First-principles data

| formula | space group | theory | remark | result | measured |
|---|---|---|---|---|---|
| MgNi4S5 | P-6m2 | r²SCAN+rVV10 | - | enthalpy of formation -0.73 eV/atom | - |
| DyFeO3 | P63cm | r2SCAN meta-GGA | - | ρ_calc 7.12 g/cm^3; energy relative to competing phases 25 meV per atom | DyFeO3 (orthorhombic perovskite, Pnma): density 7.84 g/cm³ |
| Fe2W2O9 | Cmc2_1 | r²SCAN+U | - | spin-spiral energy gain over the lowest collinear state 14.0 meV per magnetic atom; angular deviation δθ from collinearity for the nearest twisted spin pair in the magnetic spiral 65 ° | - |
| jagüéite (Cu2Pd3Se4) | - | r2SCAN meta-GGA | - | magnetic moment 0.00 μ_B/atom | - |
| BeAl2S4 | Pc | r²SCANh | - | calculated E_g (direct) 4.75 eV; ρ_calc 2.35 g/cm^3; energy relative to competing phases 9 meV per atom | - |
| Zr2AlSb2 | P1 | r²SCAN+rVV10 | the magnetic order is undecided | max. atomic moment 0.08 μ_B; volume magnetization μ_0M 0.00 T; spin polarization ratio at the Fermi energy (absolute value) 2 % | - |
| Sc3InN4 | P4/nmm | r2SCAN meta-GGA | - | calculated E_g (direct) 0.35 eV | - |
| Mo3MnC2(011) slab | Pc | r2SCAN meta-GGA | - | surface energy per unit area 2.62 J/m^2 | - |
| Ca2C3 | C2/m | a learned potential, on a structure that the potential relaxed and DFT didn't | - | mean atomic volume of the structure optimised with a machine-learned potential and not with DFT 14.47 Å³ per atom; formation energy from a machine-learning potential on its own relaxed structure without DFT relaxation -0.238 eV/atom; machine-learned force field energy above the hull of competing phases (MLFF-optimised geometry, not optimised by DFT) -70 meV per atom | - |
| La2MnN2 | I4/mmm | r2SCAN meta-GGA | - | atomic volume 18.1 Å³ per atom | - |
| ZrFeSi | P4/nmm | r2SCAN meta-GGA | - | G 85 GPa; Young's modulus E 214 GPa | - |
| Mg5CrAs4 | P-3m1 | r²SCAN+rVV10 | - | magnetic moment 0.08 μ_B/atom | - |